Simulation summary

SevenNet-l3i5 (machine-learned potential) predicts that orthorhombic LaCoAl$_4$ (Cmcm) has a Voigt–Reuss–Hill shear modulus of 34.26 GPa, a Hill Young's modulus E$_H$ of 90.95 GPa, a VRH Poisson's ratio of 0.328, a speed of sound (longitudinal, polycrystalline) of 5.403 km/s, a transverse sound velocity v$_t$ of the polycrystalline aggregate of 2.736 km/s and an elastic-constant Debye temperature T$_D$ of 345.3 K.